Calculated properties

Pd2Te3 in R-3c by r2SCAN+rVV10 → ΔE_f -0.30 eV atom⁻¹